Task: estimate the MACE-MPA-0 (machine-learned potential) result for Sn4GeSe6 (space group C2/m).
Answer: isotropic aggregate V_S 1.768 km s⁻¹ and θ_D^el 195.3 K

Task: estimate the PBEsol result for monoclinic AlInRb₂S₄ (space group No. 10).
Answer: isotropic aggregate V_S 2.638 km s⁻¹ and θ_D^el 307.2 K

Q: What does PBEsol give for tetragonal Cr₇Ir (space group No. 139) (remark: doubtful)?
A: The isotropic aggregate V_S is 3.538 km s⁻¹ and the θ_D^el is 518.3 K.

Q: What does PBEsol give for orthorhombic NiTa (space group No. 63)?
A: The isotropic aggregate V_S is 2.196 km s⁻¹ and the θ_D^el is 305.0 K.